DFT results

compound, symmetry, case, theory, result, experimental value
InBi intermetallic, P4/nmm, -, PBE+D3(BJ), cell length a 4.912 Å; c-axis length 4.889 Å; ρ_calc 9.117 g/cm^3; average nearest-neighbour interatomic distance 3.135 Å, "a = 5.015, c = 4.781 Å"
hexagonal Ge₂Sb₂Te₅, -, -1.6% (0001) biaxial strain, LDA, lowest zone-centre optic mode frequency (negative when imaginary) 32.60 cm-1, -